According to transition-state theory on HSE06-D3(BJ)//r²SCAN+rVV10, RuO4 adsorbed on a full inhibitor layer of acetic acid (bound by AcOH + NH2* → C2H3O2* + NH3; 4.3 per nm²), less one molecule per cell, on amorphous Si3N4 with 4.3 NH2 and 4.3 NH per nm² (1.16 nm² cell) (remark: not checked against measurements; one patch of a glass that a learned potential made; the slab has a lower form; with estimated vibrations) has an Arrhenius desorption activation energy of the intact molecule at 250 °C of 0.51 eV, a log10 k_des (k_des in s⁻¹) for desorption of the intact molecule at 150 °C of 9.2, a log10 k_des (k_des in s⁻¹) for desorption of the intact molecule at 250 °C of 10.4 and a log10 k_des (k_des in s⁻¹) for desorption of the intact molecule at 350 °C of 11.2. At the transition-state theory on optB88-vdW//r²SCAN+rVV10 level, hydridodimethylaluminium adsorbed on methylated a-SiO₂ (SiOCH model) with 2.8 Si-CH₃ and 1.4 OH per nm² (supercell area of 1.45 nm²) (remark: not checked against measurements; one patch of a glass that a learned potential made; the slab may have a lower form) shows an Arrhenius desorption activation energy of the intact molecule at 250 °C of 1.03 eV, a log10 k_des (k_des in s⁻¹) for desorption of the intact molecule at 150 °C of 5.4, a log10 k_des (k_des in s⁻¹) for desorption of the intact molecule at 250 °C of 7.8, a log10 k_des (k_des in s⁻¹) for desorption of the intact molecule at 350 °C of 9.4 and a log10 k_des (k_des in s⁻¹) for desorption of the intact molecule at 450 °C of 10.5. At the transition-state theory on optB88-vdW//r²SCAN+rVV10 level, tetrakis(dimethylamido)hafnium adsorbed on a full inhibitor layer of benzenethiol (bound by PhSH → C6H5* + S* + ½ H2; 1.9 per nm²), less one molecule per cell, on clean (0001) surface of ruthenium (supercell area of 1.57 nm²) (remark: not checked against measurements; with estimated vibrations) shows an Arrhenius desorption activation energy of the intact molecule at 250 °C of 1.60 eV, a log10 k_des (k_des in s⁻¹) for desorption of the intact molecule at 150 °C of 4.5, a log10 k_des (k_des in s⁻¹) for desorption of the intact molecule at 250 °C of 8.2 and a log10 k_des (k_des in s⁻¹) for desorption of the intact molecule at 350 °C of 10.7. According to transition-state theory on r²SCAN+rVV10, bis(cyclopentadienyl)dihydridomolybdenum adsorbed on a full inhibitor layer of acetylacetone (enol) (bound by Hacac → C5H7O2* + ½ H2; 2.7 per nm²) on bare W(110) (1.48 nm² cell) (remark: not checked against measurements; with estimated vibrations) has an Arrhenius desorption activation energy of the intact molecule at 250 °C of 0.46 eV, a log10 of the desorption prefactor of the molecularly adsorbed species in s⁻¹ at 250 °C of 17.0, a log10 k_des (k_des in s⁻¹) for desorption of the intact molecule at 150 °C of 11.5 and a log10 k_des (k_des in s⁻¹) for desorption of the intact molecule at 250 °C of 12.6. According to transition-state theory on HSE06-D3(BJ)//r²SCAN+rVV10, tetrakis(tert-butoxo)hafnium adsorbed on a full inhibitor layer of butylphosphonic acid (bound by BuPO3H2 + OH* → PC4H10O3* + H2O; 3.3 per nm²), less one molecule per cell, on amorphous HfO2 with 6.7 OH per nm² (1.19 nm² cell) (remark: not checked against measurements; crowded by its periodic images; one patch of a glass that a learned potential made; with estimated vibrations) has an Arrhenius desorption activation energy of the intact molecule at 250 °C of 1.21 eV, a log10 k_des (k_des in s⁻¹) for desorption of the intact molecule at 150 °C of 6.4, a log10 k_des (k_des in s⁻¹) for desorption of the intact molecule at 250 °C of 9.2 and a log10 k_des (k_des in s⁻¹) for desorption of the intact molecule at 350 °C of 11.0. According to transition-state theory on rev-vdW-DF2//r²SCAN+rVV10, bis(dimethylamino)dimethylsilane adsorbed on amorphous Al2O3 with 7.2 OH per nm² (1.11 nm² cell) (remark: not checked against measurements; one patch of a glass that a learned potential made; the slab has a lower form) has an Arrhenius desorption activation energy of the intact molecule at 250 °C of 1.12 eV, a log10 k_des (k_des in s⁻¹) for desorption of the intact molecule at 150 °C of 7.7, a log10 k_des (k_des in s⁻¹) for desorption of the intact molecule at 250 °C of 10.3 and a log10 k_des (k_des in s⁻¹) for desorption of the intact molecule at 350 °C of 12.0.